Computed values

With MACE-MPA-0 (machine-learned potential), we obtain for a sheet of WMoSe$_{4}$ (strained +1% along both in-plane axes) (remark: without LO-TO splitting) a top zone-centre optical mode of 314 cm-1.